## amorphous phase of InGaZnO₄ (270 K/ps quench), O atom (bonded to 2 In, 1 Ga and 1 Zn; 3.12 Å from the defect) at interstitial H (charge -1; as a hydroxyl; nearest metals Zn at 2.3 Å, In at 2.5 Å, In at 2.6 Å, In at 2.7 Å and In at 2.9 Å)
LAK on r2SCAN geometries results
remark: such values missed their lab check; a learned potential made the glass; metals trap two of the electrons, and in HSE06 such forms are almost never as stable as charge +1
C_Q(¹⁷O): 2.16 MHz